L12 TaCo3 in No. 221, +2% uniaxial strain along [001] by r2SCAN -> density of states within about 0.2 eV of the Fermi level 0.702 states/eV per atom, mean Fermi velocity 2.968 10⁵ m/s, Drude plasma energy (mean over directions) 4.391 eV, Drude plasma energy (in the basal plane) 4.356 eV, Drude plasma energy (along c) 4.461 eV, resistivity times mean free path, ρλ (mean over directions) 10.87 10⁻¹⁶ Ω m²